Task: estimate the r²SCAN result for SiO2 in Pm.
Answer: formation energy from the elements -3.01 eV atom⁻¹
Experiment gives SiO2 (crII) a formation enthalpy of -910.7 kJ/mol (298.15 K).

Task: estimate the r²SCAN result for GaZn2Cu2 in P3m1.
Answer: formation energy from the elements -0.11 eV atom⁻¹

Q: What does r²SCAN give for OsIr4Ga6Ge2 in I4122?
A: The formation energy from the elements is -0.36 eV atom⁻¹.

Q: What does r2SCAN+U give for CuZnVO4 in R-3?
A: The formation energy from the elements is -1.79 eV atom⁻¹.

Q: What does rev-vdW-DF2 give for PbCO3 in P63mc?
A: The formation energy from the elements is -1.46 eV atom⁻¹.
When PbCO3 (orthorhombic, Pnma) is measured, the formation enthalpy is -699.1 kJ/mol (298 K).

Q: What does r²SCAN give for Al2GeSiAs2 in P3m1?
A: The formation energy from the elements is -0.36 eV atom⁻¹.

Task: estimate the r²SCAN result for Cs2AgIn3Te6 in C2/c.
Answer: formation energy from the elements -0.76 eV atom⁻¹

Q: What does r2SCAN+rVV10 give for PdSbTe in P213?
A: The formation energy from the elements is -0.38 eV atom⁻¹.